First-principles data

- monoclinic hafnia, hydrogen-nitrogen pair (H_{i}–N_{i}), spin magnetic moments of 0 and 1 μB in charge states +2 and +1, respectively, metastable in charge state +2: HISS (remark: one charge is never the lowest (negative U); one vibration describes it poorly; the host also self-traps holes; such barriers missed their lab check, and real ones can be far lower) classical barrier for hole capture at charge state +1 (configuration-coordinate diagram) 0.01 eV
- beta-silicon nitride (P63/m), arsenic dopant on a silicon site (As_{Si}), spin magnetic moments of 1 and 0 μB in charge states 0 and -1, respectively, metastable in charge state -1: r²SCAN (remark: one charge is never the lowest (negative U); one vibration describes it poorly; such barriers missed their lab check, and real ones can be far lower) electron capture barrier Eb (classical, CCD, initial charge state q = 0) 0.61 eV, ΔEb for e⁻ capture (Marcus), initial charge state 0 0.16 eV, classical barrier for hole capture at charge state -1 (configuration-coordinate diagram) 0.85 eV, Marcus-theory energy barrier to hole capture, initial charge -1 0.52 eV
- beta-gallium(III) oxide, gallium self-interstitial (Ga_{i}), net spin moment: 0 μB for charge +3, 1 μB for charge +2: HSE06 (remark: one charge is never the lowest (negative U); from an extrapolated curve; such barriers missed their lab check, and real ones can be far lower) electron capture barrier Eb (classical, CCD, initial charge state q = +3) 0.13 eV, ΔEb for e⁻ capture (Marcus), initial charge state +3 0.15 eV
- CuAu-I ordered InGaAs2 (P-4m2), As on In's site, net spin 0 μB at charge +2 and 1 μB at charge +1: DD-r²SCAN (remark: such barriers missed their lab check, and real ones can be far lower) electron capture barrier Eb (classical, CCD, initial charge state q = +2) 0.03 eV, ΔEb for e⁻ capture (Marcus), initial charge state +2 0.03 eV, classical barrier for hole capture at charge state +1 (configuration-coordinate diagram) 0.04 eV, Marcus-theory energy barrier to hole capture, initial charge +1 0.04 eV
- silicon, boron-vacancy pair (B_{Si}–V_{Si}), net spin moment: 0 μB for charge +1, 1 μB for charge 0: HISS (remark: the carrier changes its orbital on the way; such barriers missed their lab check, and real ones can be far lower) classical barrier for hole capture at charge state 0 (configuration-coordinate diagram) 0.12 eV
- sapphire (aluminum oxide), phosphorus dopant on an oxygen site (P_{O}), net spin moment: 0 μB for charge +5, 1 μB for charge +4: r²SCAN (remark: it has rearranged away from the named sites; an unsure charge correction; such barriers missed their lab check, and real ones can be far lower) classical barrier for hole capture at charge state +4 (configuration-coordinate diagram) 0.00 eV, Marcus-theory energy barrier to hole capture, initial charge +4 0.00 eV
- gallium nitride, silicon-vacancy pair (Si_{Ga}–V_{N}), spin magnetic moments of 1 and 0 μB in charge states +3 and +2, respectively, metastable in charge state +3: HISS (remark: one charge is never the lowest (negative U); the pair isn't bound at some charges; such barriers missed their lab check, and real ones can be far lower) electron capture barrier Eb (classical, CCD, initial charge state q = +3) 1.76 eV, ΔEb for e⁻ capture (Marcus), initial charge state +3 1.56 eV, classical barrier for hole capture at charge state +2 (configuration-coordinate diagram) 0.05 eV, Marcus-theory energy barrier to hole capture, initial charge +2 0.05 eV
- aluminum nitride, beryllium-vacancy pair (Be_{Al}–V_{Al}), net spin moment: 0 μB for charge -2, 1 μB for charge -3: HSE06 (remark: the spin is unsure; may be a broken-symmetry spin state; the pair isn't bound at some charges; such barriers missed their lab check, and real ones can be far lower) electron capture barrier Eb (classical, CCD, initial charge state q = -2) 2.39 eV, ΔEb for e⁻ capture (Marcus), initial charge state -2 1.35 eV, Marcus-theory energy barrier to hole capture, initial charge -3 1.41 eV
- InGaZnO4 (P2/m), Os on Ga's site, with its cations ordered, net spin 2 μB at charge +1 and 3 μB at charge 0: HSE06 (remark: a lower electronic state was found; such barriers missed their lab check, and real ones can be far lower) electron capture barrier Eb (classical, CCD, initial charge state q = +1) 0.21 eV, classical barrier for hole capture at charge state 0 (configuration-coordinate diagram) 0.66 eV
- low quartz (silica), platinum at an interstitial site (Pt_{i}), net spin moment: 0 μB for charge 0, 1 μB for charge -1: HISS (remark: one charge is never the lowest (negative U); one vibration describes it poorly; from an extrapolated curve; such barriers missed their lab check, and real ones can be far lower) electron capture barrier Eb (classical, CCD, initial charge state q = 0) 0.06 eV, ΔEb for e⁻ capture (Marcus), initial charge state 0 0.03 eV
- gallium arsenide, phosphorus dopant on a gallium site (P_{Ga}), net spin moment: 0 μB for charge +2, 1 μB for charge +1: HSE06 (remark: from an extrapolated curve; such barriers missed their lab check, and real ones can be far lower) electron capture barrier Eb (classical, CCD, initial charge state q = +2) 0.34 eV
- monoclinic zirconium dioxide (P21/c), zirconium vacancy (V_{Zr}), spin magnetic moments of 0 and 1 μB in charge states -2 and -3, respectively, metastable in charge state -2: DD-r²SCAN (remark: one charge is never the lowest (negative U); a lower electronic state was found; one vibration describes it poorly; the carrier changes its orbital on the way; from an extrapolated curve; such barriers missed their lab check, and real ones can be far lower) electron capture barrier Eb (classical, CCD, initial charge state q = -2) 0.02 eV